According to rev-vdW-DF2, an ordered monolayer of the phosphonic acid C11H26NO3P (R-PO(OH)2 → RPO3H* + H*, R = 11-aminoundecyl, H* on a surface anion) on bare GaN(10-10) (4.06 molecules per nm², 2 per cell) (remark: not checked against measurements; protons moved, so the layer isn't quite the equation's product) has a monolayer formation energy per molecule from the uncoated substrate and the vapor (negative values favorable) of -5.22 eV and a reaction energy per unit area relative to the uncoated surface and gas-phase molecules (negative = favorable) of -21.2 eV/nm².
According to PBEsol at r2SCAN's lattice, a defect pair of a substitutional La impurity at the Hf site and a H interstitial in HZO (HfZrO4) (space group Pc, no. 7) (polar orthorhombic phase, Hf and Zr in alternate (001) planes, charge -2, C1 symmetry, local vibrational mode: the highest of 3) has a vibrational frequency in the harmonic approximation of 1413 1/cm.
According to PBEsol on rescaled r2SCAN geometries, an unsupported nanowire of diameter 0.93 nm with its axis along [001], made of zirconium disilicide (ZrSi2) (space group Cmcm, no. 63) (15 atoms per repeat, as Zr5Si10) (remark: partly reconstructed from the ideal cut) has a DOS at E_F of 0.277 states/(eV atom).
According to r2SCAN meta-GGA, Ge on Si's site next to a vacancy of Si in 4H-SiC (space group P63mc) (on the hexagonal site of Si and the hexagonal site of Si, net spin 2 μB at charge 0 and 3 μB at charge -1, in a metastable form at charge 0) (remark: the same atoms are lower as another defect; may be a broken-symmetry spin state; the pair isn't bound at some charges; such barriers missed their lab check, and real ones can be far lower) has an E_b,p (classical, CC diagram, q = -1 before capture) of 0.53 eV and an activation barrier for capture of a hole at charge -1, Marcus model of 0.50 eV.
At the LC-ωPBE-D3(BJ)/SMD//B3LYP-D4 with no outer waters level, the aqueous equilibrium [Pb(SO4)(H2O)3] + SO4²⁻ ⇌ [Pb(SO4)2(H2O)3]²⁻ (ligand, in any protonation state: sulfate) (remark: the same calculation in ωB97M-V/SMD missed its lab check; the method's mean absolute error on like measurements is 10.4 log units) shows a base-10 logarithm of the binding constant K at 25 °C of 4.3.
According to r2SCAN on r2SCAN+rVV10 geometries, an N atom (in C9H17N2Zr; bonded to 2 C and Zr, and to Zr of the surface) of the adsorbed product of the step O-H* + ZrCp(NMe2)3 → O-Zr(C5H5)(NMe2)2* + HNMe2 on ZrO2(001) (monoclinic, hydroxylated, bridging OH at 7.5 nm⁻²) (coverage 0.93 per nm²) (remark: the product may have lower forms) has a ground-state QTAIM charge of N of -1.28 e, a Q_Bader of N (final state, incl. core-hole charge) of -1.21 e and a Bader electrons gained by the adsorbate upon core-hole creation (overestimates the charge transfer) of 0.22.
According to HSE06 hybrid DFT, a defect pair of a substitutional Ti impurity at the Mg site and a H interstitial in magnesium oxide (MgO) (charge 0, spin 1/2, about Cs symmetry, nucleus: Ti with 1 H at 1.62 Å and 6 O at 2.15 to 2.18 Å, part of the defect and with the most spin) (remark: transition-metal guests' couplings missed their lab check; the orbital term is left out, and may be large) has a ⁴⁷Ti anisotropic hyperfine coupling b (A∥ = a + 2b) of 16.4 MHz.
At the r2SCAN meta-GGA level, interstitially incorporated W in amorphous Ta3N5 (charge +6, Fermi level at mid-gap, mean over cells' lowest sites) (remark: not checked against measurements; a learned potential made the glass; the glass settled further in some cells) shows a formation energy in the W-rich limit (bulk W reference) of -4.40 eV and a solution energy with a gas-phase W atom as reference of -12.32 eV.
According to ωB97M-V/C-PCM//B3LYP-D4, the aqueous cleavage of the Si-Si bond of Si(OH)2-Si on an edge of a ten-atom cage cut from silicon and capped with H, as on a (100) face (a cluster model of silicon) by acid hydrolysis with H3O⁺ (3 further explicit waters, etchant at 1 mol/L, direct path with no adduct) (remark: this method missed its lab check; probably too high, as the hydronium must stay beside the bond) has an activation free energy at 25 °C (largest rise from the reactants or any earlier minimum) of 141.3 kJ mol⁻¹ and a log10(k_Eyring/s⁻¹) per bond at 25 °C with 1 mol/L etchant of -12.0.
At the HSE06 hybrid DFT level, chlorine substituting for oxygen in amorphous gallium zinc oxide with Ga:Zn = 5:1 (at an O site originally bonded to Ga at 1.79 Å, Ga at 1.88 Å, Ga at 1.91 Å, Fermi level at the conduction band minimum, against ½Cl2 and ½O2) (remark: a learned potential made the glass; not checked against measurements; one site in one model; the ion has left its site, so it's more like an interstitial near a neutral vacancy) shows an energy of formation for charge state -1 of 2.06 eV.
At the HSE06 hybrid DFT level, a substitutional vanadium impurity at the La site in hexagonal lanthanum oxide (net spin 2 μB at charge 0 and 3 μB at charge -1) shows a (0/-1) acceptor level above the valence band of 4.27 eV and a (0/-1) acceptor level below the conduction band of 0.97 eV.
At the LDA on rescaled PBEsol geometries level, the close-packed steps, alternately of type A and type B, between (0001) terraces of cobalt (Co) (space group P6_3/mmc, no. 194) (unreconstructed, one layer high, from the vicinal (0 1 -1 10) surface with terraces 10.6 Å wide, mean of two alternating steps) (remark: such dipoles came out smaller than the few measured ones) shows a step dipole moment per repeat unit (positive when it reduces the work function) of 0.176 D.
At the HSE06-D3(BJ)//r2SCAN+rVV10 level, the reaction N-H* + N-B(NH2)2* → (N)2B(NH2)* + NH3 (condensation; following N-H* + BCl3 → N-BCl2* + HCl and then N-BCl2* + NH3 → N-BCl(NH2)* + HCl and then N-BCl(NH2)* + NH3 → N-B(NH2)2* + HCl; the grafted B is bonded to one NH of the surface) on β-phase Si3N4(0001) at coverages of 6.0 NH2 nm⁻² and 6.0 NH nm⁻² (1.50 nm² cell) (remark: not checked against measurements; includes a rearrangement after desorption) shows a volatile by-product desorption energy of -0.09 eV.
At the optB86b-vdW on r2SCAN geometries level, vacancy-mediated Ge diffusion in hafnium carbide (HfC) (space group Fm-3m, no. 225) (on C's site, paired with a vacancy of C) (remark: not checked against measurements; activation energies built on it missed their lab check) shows an activation energy for migration in three dimensions of 3.54 eV and a highest saddle-point energy for solute jumps, relative to the most stable solute–vacancy pair of 3.52 eV.
According to optB86b-vdW on r2SCAN geometries, a Pt interstitial in diniobium nitride (Nb2N) (space group P-31m, no. 162) (remark: not checked against measurements; a lower, disordered structure isn't counted) has a Pt defect formation energy (reference: elemental bulk Pt) of 5.47 eV.
According to RPBE//rev-vdW-DF2, the dissociation of adsorbed Co(CH2CHCH2)(CO)3 into adsorbed Co(CO)3 and CH2CHCH2 on the Co/Si-terminated CoSi(100) surface bearing 5.1 I atoms per nm² (1.56 nm² cell) (remark: the reactant is unbound in this method, so this means little) has a reaction barrier measured from the adsorbed reactant of 2.79 eV.
At the r2SCAN on r2SCAN+rVV10 geometries level, reacted HfCl4 (split into Cl3Hf (on Hf and O) and Cl (on Hf)) on bare a-HfO2 surface (coverage 0.84 per nm²) (remark: one small patch, and a learned potential made the glass; other products may be lower) shows a ΔVL on adsorption with respect to the adsorbate-free substrate of 0.93 eV.
At the harmonic transition-state theory on optB88-vdW//rev-vdW-DF2 level, the reaction Ru(dmbd)(CO)3* → Ru(CH3C(CH)C(CH2)CH3)(CO)3* + H* on Ru(10-15) precovered with 5.9 O per nm² (1.69 nm² cell, dmbd: 2,3-dimethylbutadiene) (remark: the same calculation in rev-vdW-DF2 missed its lab check on clean surfaces' barriers; the search may have missed a lower arrangement of the layer; may be too fast, as any rise to the separated fragments isn't counted) shows a log10(k_1/s⁻¹), forward step, T = 200 °C of 0.1, a log10(k_1/s⁻¹), forward step, T = 300 °C of 2.5, a log10(k_1/s⁻¹), forward step, T = 400 °C of 4.1 and a log10 γ (reaction probability per gas-phase collision with the surface, no blocking by the layer, 300 °C) of 0.0.
At the RPBE level, ordered Li-for-Mo substitution (1 per 16 Mo sites) in molybdenum (Mo) (space group Im-3m, no. 229) (neutral Mo15Li cell of symmetry Pm-3m, in tension along [100], other stresses relaxed) (remark: not checked against measurements; earlier instabilities weren't tested) shows an ideal tensile strength (first maximum of the true stress) of 23.7 GPa, an engineering strain corresponding to the ideal tensile strength of 13.3 % and a change in ideal tensile strength relative to the pure host of -13.5 %.
According to r2SCAN meta-GGA, an O atom (bonded to 4 In; 3.70 Å from the defect) at an O vacancy (charge +2; the missing O was bonded to 3 In; nearest metals In at 2.2 Å, In at 2.4 Å, In at 2.7 Å, Zn at 2.9 Å and In at 3.4 Å) in amorphous In-Zn mixed oxide with a molar In-to-Zn ratio of 5:1 (remark: not checked against measurements; a learned potential made the glass; without the cell's charged background, about 0.2 eV higher per unit of positive charge; with the core hole its sign may differ) has an O 1s XPS binding energy shift (initial-state approximation) referenced to the mean of all O sites in the defect-free film of 0.23 eV and an initial-state ΔBE(O 1s) vs. the same atom without the defect of 0.09 eV.
At the r2SCAN meta-GGA level, an O atom (bonded to 1 In and 2 Ga; 1.92 Å from the defect) at an O vacancy (charge +2; the missing O was bonded to 2 In and 1 Ga; nearest metals Ga at 2.0 Å, In at 2.3 Å, In at 2.6 Å, Ga at 2.9 Å and Ga at 3.7 Å) in amorphous In-Ga mixed oxide with a molar In-to-Ga ratio of 2:1 (remark: not checked against measurements; a learned potential made the glass; without the cell's charged background, about 0.2 eV higher per unit of positive charge; with the core hole its sign may differ) shows an O 1s XPS binding energy shift (initial-state approximation) referenced to the mean of all O sites in the defect-free film of 0.43 eV and an initial-state ΔBE(O 1s) vs. the same atom without the defect of 0.79 eV.
At the HSE06 hybrid DFT level, N on O's site near the interface of SiO2 on the polar faces of Al0.25Ga0.75N (2.5 Å into the amorphous SiO2 from interface 2, the N face, (000-1), of Al0.25Ga0.75N against SiO2, at a site bonded to 2 Si) (remark: one site in one model; includes a wider rearrangement of the stack; not converged with the cell's size; this method missed its lab check) shows a +3/+2 CTL relative to the Al0.25Ga0.75N VBM of 0.45 eV, a trap level (+3/+2) below E_C of Al0.25Ga0.75N of 3.27 eV, a (+3/+2) charge transition level above the a-SiO2 VBM of 1.30 eV, a separation between the amorphous SiO2 conduction-band edge and the +3/+2 trap level, E_C − E_t of 6.17 eV, a +2/+1 CTL relative to the Al0.25Ga0.75N VBM of 0.91 eV and a trap level (+2/+1) below E_C of Al0.25Ga0.75N of 2.81 eV.
At the HISS level, a regular bond between Ga and O near the interface of amorphous SiO2 on β-phase Ga2O3(-201) (0.0 Å into the β-Ga2O3 from interface 1, total charge 0, reaction: Ga-O + HF → Ga-F + H-O) (remark: one path at one site in one model; may include a change elsewhere in the stack; not checked against measurements) shows a formation energy of the initial state from the neutral site and gas-phase HF of 0.15 eV and an E_FS relative to neutral site + HF(g) of 0.25 eV.
According to transition-state theory on r2SCAN+rVV10, the reaction Ge-Ge + H2O → Ge-OH + H-Ge of one molecule with one Ge-Ge bond in a-GeSe (at one 2.47 Å bond picked as typical, with the attacked Ge bonded to 2 Se and 2 Ge, and the leaving Ge to 2 Se and 2 Ge at angles of 91°, 102° and 151° to the bond) (remark: not checked against measurements; a learned potential made the glass; no tunnelling or back reaction) has a log10 of the pre-exponential factor in s⁻¹ at 25 °C, including the zero-point contribution of 14.5, a log₁₀ of the elementary-step rate constant in s⁻¹ once the molecule has reached the bond, at 400 °C of -5.0, a log₁₀ of the pseudo-first-order rate constant per bond in s⁻¹, in equilibrium with gas at 1 bar and 400 °C of -8.5, a log10 of the pre-exponential factor in s⁻¹ at 400 °C, including the zero-point contribution of 13.1, a log₁₀ of the elementary-step rate constant in s⁻¹ once the molecule has reached the bond, at 900 °C of 2.3 and a log₁₀ of the pseudo-first-order rate constant per bond in s⁻¹, in equilibrium with gas at 1 bar and 900 °C of -2.5.
At the ωB97M-V/SMD//B3LYP-D4 level, the third transition state in the aqueous cleavage of the Ge-O bond of Ge(OH)3-OH by water (3 further explicit waters, in pure water, associative path; at this point: 2 H transfers) shows a Ge(central)–O(leaving) Wiberg index of 0.54, a charge of the central Ge in Knizia's intrinsic atomic orbital scheme of 1.71 e and a leaving-oxygen IAO charge of -0.84 e.
According to LAK on r2SCAN geometries, an O atom (bonded to 4 Zn; 2.57 Å from the defect) at an O vacancy (charge 0; the missing O was bonded to 2 In and 2 Zn; nearest metals In at 1.7 Å, Zn at 1.9 Å, Zn at 2.1 Å, In at 2.9 Å and Zn at 3.2 Å) in amorphous In-Zn mixed oxide with a molar In-to-Zn ratio of 1:5 (remark: such values missed their lab check; a learned potential made the glass; it may ionize in a larger cell) has a ¹⁷O QCC (C_Q) of 1.87 MHz.
According to r2SCAN meta-GGA, ordered P-for-Cu substitution (1 per 16 Cu sites) in copper (Cu) (space group Fm-3m, no. 225) (neutral Cu15P cell of symmetry Im-3m, in tension along [110], other stresses relaxed) has a lateral strain ε_lat parallel to [001] at 10% axial extension of -10.5 %.
At the HSE06 on r2SCAN geometries level, an O atom (bonded to 1 In and 2 Ga; 2.79 Å from the defect) at interstitial H (charge -1; as a hydroxyl; nearest metals Ga at 2.4 Å, Zn at 2.5 Å, In at 2.6 Å, Zn at 2.8 Å and Zn at 2.8 Å) in amorphous oxide with a metal composition of In:Ga:Zn = 1:3:2 (remark: such values missed their lab check; a learned potential made the glass; metals trap two of the electrons, and in HSE06 such forms are almost never as stable as charge +1) shows a ¹⁷O QCC (C_Q) of 5.39 MHz.
At the ωB97M(2) with measured sublimation enthalpies and rev-vdW-DF2's formation energy of the solid level, the reaction Cu(hfac)(vtms)(g) + 2 Al(CH3CH(CH2)CH3)3(g) → CuAl2(s) + vtms(g) + 19/8 CH3C(CH2)CH3(g) + 13/2 CH2CCH2(g) + 2 H2O(g) + 6 HF(g) (hfac: hexafluoroacetylacetonate, vtms: vinyltrimethylsilane, SiC5H12) (remark: the same calculation in ωB97M-V missed its lab check) shows a change in enthalpy on reaction, ΔH, at 298 K of 12.55 eV.
At the PBE0-D3(BJ)/SMD//B3LYP-D4 level, aqueous H3O⁺ attack on the Si-O bond of the Si(C2H5)(CH3)2-OSiH3 cluster (silylated oxide or low-k film model) by acid hydrolysis (3 further explicit waters, etchant at 1 mol/L, direct path with no adduct) (remark: this method missed its lab check; probably too high, as the hydronium must stay beside the bond) shows an activation free energy at 25 °C (largest rise from the reactants or any earlier minimum) of 103.7 kJ mol⁻¹ and a log10(k_Eyring/s⁻¹) per bond at 25 °C with 1 mol/L etchant of -5.4.
According to r2SCAN molecular dynamics, the recoil ejection of SiF from the surface of Si(111) with an on-top Cl monolayer (one per top Si) in which F replaces Cl at an areal density of 5.2 nm⁻² (kick along the outward normal to the group SiF as a whole, which has 3 Si-Si bonds to the surface and whose Si lies 2.06 Å below the highest atom, 1.15 nm² cell at 0 K, one trajectory after a recoil of 7.684 eV) has a m(SiF) within the atomic spheres at t = 9.41 fs of 0.00 Bohr magnetons, a m(SiF) within the atomic spheres at t = 19.96 fs of 0.00 Bohr magnetons, a m(SiF) within the atomic spheres at t = 33.5 fs of 0.20 Bohr magnetons, a m(SiF) within the atomic spheres at t = 49.78 fs of 0.08 Bohr magnetons, a m(SiF) within the atomic spheres at t = 67.86 fs of 0.09 Bohr magnetons and a m(SiF) within the atomic spheres at t = 90.69 fs of 0.13 Bohr magnetons.
According to r2SCAN meta-GGA, an O atom (bonded to 2 Ga and 1 Zn; 1.71 Å from the defect) at interstitial H (charge -1; as a hydroxyl; nearest metals Zn at 2.4 Å, Ga at 2.5 Å, Ga at 2.6 Å, Zn at 2.7 Å and Ga at 3.0 Å) in amorphous Ga-Zn mixed oxide with a molar Ga-to-Zn ratio of 1:1 (remark: not checked against measurements; a learned potential made the glass; metals trap two of the electrons; includes a lasting rearrangement of the glass; without the cell's charged background, about 0.2 eV higher per unit of positive charge; with the core hole its sign may differ) has an O 1s XPS binding energy shift (initial-state approximation) referenced to the mean of all O sites in the defect-free film of -0.30 eV and an initial-state ΔBE(O 1s) vs. the same atom without the defect of -0.37 eV.